Simulation summary

crystal; space group; system; method; remark; formation enthalpy [eV]
Al2Ga5P7; Cm; neutral P_Al center (site 1 of 2), 42-atom cell, from the pure elements; PET-OMat-S (machine-learned potential); -; 2.89
BaSrAgSb; F-43m; neutral Ba vacancy, 32-atom cell, from the pure elements; r2SCAN+D3(BJ)-ATM; doubtful; 2.91